[rev-vdW-DF2] reaction Al(iPr-amd)Cl* → AlCl* + iPr-amd* on Al-terminated NiAl(100), iPr-amd: N,N'-diisopropylacetamidinate (remark: DFT didn't follow the whole path): length of the breaking Al-N bond in the transition state = 3.09 angstrom, magnitude of the imaginary frequency at the transition state in the rigid-slab approximation = 68 1/cm, Bader charge on the adsorbate in the transition state (net) = -2.71 e, ZPE(TS) − ZPE(reactant state) = -0.04 eV